1. Al3P3N8 in P-6: SevenNet-l3i5 (machine-learned potential) volume 10.9 Å³ per atom
2. Cs3RbCl4 in Cmmm, +2% uniaxial strain along [010]: PBE volume 36.2 Å³ per atom
3. hexagonal Sc2ZrN2S2 in P-6m2: PBE lowest optical phonon at the zone centre (negative if imaginary) -125.7 cm⁻¹
4. cubic NdVO3 in Pm-3m, at a pressure of 3 GPa: PBEsol density of states within about 0.2 eV of the Fermi level 1.485 states/eV per atom, spin polarisation near the Fermi level 73.81 %, largest spin moment on one atom 3.165 μB
5. monoclinic ScInAl4N6 in Cm, +1.5% biaxial strain parallel to (010): PBEsol lattice constant a 5.716 Å, lattice constant b 9.680 Å, lattice constant c 5.189 Å, density 4.069 g/cm³, mean distance to the nearest neighbour 1.944 Å, shortest distance from N to its first shell of neighbours 1.903 Å
6. rhombohedral ZrNbBSi in R3m: PBE volume 15.7 Å³ per atom
7. tetragonal PtGa2 in I4/mcm: PBEsol (remark: doubtful: it includes the strain energy of another functional's geometry) formation energy -0.46 eV per atom
8. tetragonal Ca2Fe2OS2F2 in I4/mmm: PET-OMat-S (machine-learned potential) volume 15.7 Å³ per atom
9. monoclinic SnZn3O4 in Cm: HSE06@PBE theoretical smallest direct gap 2.268 eV
10. AgCuSn2 in P-6m2: PBE lowest optical phonon at the zone centre (negative if imaginary) 53.41 cm⁻¹
11. orthorhombic Pd3Ag3Sn2 in Pmm2, cell parameters taken from Ni3Ag3Sn2: PBE density of states within about 0.2 eV of the Fermi level 0.382 states/eV per atom
12. PbSrTi2O6 in P4mm: PBEsol lattice constant a 3.899 Å, lattice constant c 7.906 Å, density 6.724 g/cm³, mean distance to the nearest neighbour 2.056 Å, shortest distance from O to its first shell of neighbours 1.840 Å, longest distance from O to its first shell of neighbours 2.106 Å
13. tetragonal SrAl2PbO6 in P4/mmm, at a pressure of 2 GPa: r2SCAN lattice constant a 3.773 Å, lattice constant c 7.447 Å, density 6.965 g/cm³, mean distance to the nearest neighbour 2.026 Å, mean distance from the Al site to its 6 nearest neighbours 1.879 Å
14. Sr2SnZrO6 in P4/mmm: PBE theoretical band gap 2.41 eV
15. InAl2 in P-3m1: PBEsol elastic constant C44 -0.75 GPa
16. monoclinic AlBAs2 in Cm, +1% biaxial strain parallel to (001): PBEsol density of states within about 0.4 eV of the Fermi level 0.161 states/eV per atom, energy relative to the unstrained cell 1.385 meV/atom, mean in-plane stress, positive in tension 1.120 GPa
17. tetragonal Na2NiO2 in I4/mmm: MACE-MPA-0 (machine-learned potential) (remark: doubtful: it relaxed to a cell whose proportions differ from the given one's by over 8%) lowest optical phonon at the zone centre (negative if imaginary) 117.4 cm⁻¹
18. orthorhombic RuAsP in Pmn21, under uniaxial strain of -0.75% in the [001] direction: PET-MAD-S 1.6+D3(BJ) (machine-learned potential) lowest optical phonon at the zone centre (negative if imaginary) 127.8 cm⁻¹
19. tetragonal ScYN2 in I41/amd: MACE-MPA-0 (machine-learned potential) bulk modulus 187 GPa
20. tetragonal zirconium(IV) oxide, +1.5% biaxial strain parallel to (110): PBE strain normal to the (110) plane -0.616 %
21. SnGeS4 in P2/m, +6.75% shear strain between [010] and [001]: LDA electron effective mass 0.33 electron masses
22. trigonal ordered Al2.5Ga0.5N2As in P31m: SevenNet-0 (machine-learned potential) bulk modulus 96 GPa
23. rhombohedral Sr3ScFeO6 in R-3c: PBE+U volume 14.1 Å³ per atom
24. cubic KLaHfTiO6 in F-43m, at a pressure of 6 GPa: rSCAN theoretical smallest direct gap 2.911 eV